Within HISS, a Si dangling bond (backed by three O) with added OH near the interface of SiO2 on the polar faces of 4H-SiC (4.6 Å into the amorphous SiO2 from interface 1, the Si face, (0001), of 4H-SiC against SiO2) (remark: one site in one model; shallow levels aren't counted; a lower structure may be missing) is found to have a charge state of lowest formation energy for E_F from E_v to E_c of 4H-SiC of 0.00 e. Within HSE06, substitutional Fe on the Si site in beta-N₄Si₃ (space group #176) (charge -2, spin 2, about Cs symmetry, nucleus: Fe with 4 N at 1.95 to 1.97 Å, part of the defect and with the most spin) is found to have a net spin within the atom's Voronoi cell of 3.577 electrons, an atomic s spin population ρ_s (PAW sphere) of 0.020 electrons, a site-projected net spin of p character (PAW sphere) of 0.069 electrons and a d-orbital spin population in the atom's PAW sphere of 3.406 electrons. Within harmonic transition-state theory on RPBE//rev-vdW-DF2, the splitting of C₂H₆* into 2 CH₃* on the PtSi(011) slab terminated by Si atoms (axes ordered b < a < c) is found to have a log10 of the reverse rate constant in s⁻¹ at 300 °C, per site at unit coverages of -15.9 and a log10 of the reactive sticking coefficient at 300 °C of -18.6. cubic AlRu (space group #221) (in tension along [110], other stresses relaxed) was studied in r2SCAN (remark: run without spin, though a magnetic state lies lower at the highest stress; past the first instability in r2SCAN), where its energy relative to the unstrained structure at 32.5% tensile strain equals 721.6 meV per atom. a single Cl-for-O substitution in an amorphous InGaZnO₄ model obtained by cooling at 270 K ps⁻¹ (at an O site originally bonded to Ga at 1.83 Å, Zn at 2.02 Å, In at 2.14 Å, In at 2.21 Å, Fermi level at the conduction band minimum, against ½Cl2 and ½O2) was studied in HISS (remark: a learned potential made the glass; not checked against measurements; one site in one model; includes a lasting rearrangement of the glass), where its E^f (q = -1) equals 3.82 eV. the gas-phase dissociation GeH2Me → GeHMe + H was studied in r2SCAN-D4//ωB97X-D3(BJ) (remark: not checked against measurements), where its bond strength (BDE, 0 K) equals 2.52 eV. Within ωB97X-D3(BJ), the transition state of the gas-phase reaction CoCp(CO)2 + Si(OH)4 → Co(OSi(OH)3)(CO)2 + CpH (singlet path; second reactant: a molecular model of a silanol, in a model with no Si-H; surface modeled: silica) is found to have a r_Co–C (breaking bond) of 2.32 Å, a MBO of the breaking Co–C bond of 0.67, a r_H–O (breaking bond) of 1.31 Å, a MBO of the breaking H–O bond of 0.30, a r(Co–O) for the bond being formed of 1.90 Å and a forming-bond Co-O Mayer BO of 0.51. Within RPBE//rev-vdW-DF2, CCH₂OH* → CCHOH* + H* on Ir(111) is found to have an activation barrier relative to the adsorbed reactant of 0.65 eV. an adlayer of atomic O on Ni-terminated δ-Ni2Si(100) (axes b < a < c) (1.05 nm² cell) was studied in r2SCAN+rVV10//rev-vdW-DF2 (remark: not checked against measurements; the surface itself rearranges; at best metastable in rev-vdW-DF2; may include the slab's own magnetism; may be far too high, as forms that rebuild the surface were set aside), where its E_f per adsorbate at 15.3 nm⁻² (average, referenced to O₂(g)) equals -2.50 eV. Within HSE06, V_O near the m-HfO₂(001)/a-SiO₂ interface (0.2 Å into the monoclinic HfO2 from interface 1, at a site bonded to 2 Hf + 1 Si) (remark: one site in one model; this method missed its lab check) is found to have a Fermi level above the amorphous SiO₂ VBM at which charge states -1 and -2 have equal formation energy of 6.12 eV and a depth of the (-1/-2) defect level below the conduction band edge of amorphous SiO₂ of 1.36 eV. Within r2SCAN+rVV10, a gain peak (mostly the O-H stretch of weakly hydrogen-bonded OH bonded to Si; the higher in wavenumber of 2 such) in the infrared difference spectrum (after less before, reacting groups only, field normal to the surface, 20 cm-1 line width) of the step Hf-O-H* + HfCl4 → Hf-O-HfCl3* + HCl (earlier: HfCl4 binds at O-H and loses Cl as HCl, then H2O replaces the grafted group's Cl with OH, releasing HCl (three times)) on α-cristobalite SiO2(101) with 4.9 single silanols per nm² (1.6 nm² cell) (remark: such values missed their lab check in r2SCAN+rVV10; the product may have lower forms) is found to have a harmonic wavenumber of 3699 cm^-1. A surface Hf atom (bonded to 6 O, and to N of the adsorbate; 1.8 Å below the adsorbate-free surface's top heavy atom) beside the adsorbed product of the step O-Hf(C5H5)(NMe2)2* + H2O → O-Hf(C5H5)(NMe2)(OH)* + HNMe2 (earlier: HfCp(NMe2)3 binds at O-H and loses NMe2 as HNMe2) on hydroxylated monoclinic HfO2(-111), with 2.3 terminal OH and 2.3 bridging OH per nm² (coverage 0.76 per nm²) was studied in PBEsol ΔSCF on r2SCAN+rVV10 geometries (remark: its lab check passed, but had no case like this; its calibration, in a metal, may not carry over; the product may have lower forms; less sure for a transition metal in a compound), where its Hf 4f7/2 binding energy (referenced to the vacuum level of the adsorbate-free surface, calibrated to one measured line) equals 21.00 eV.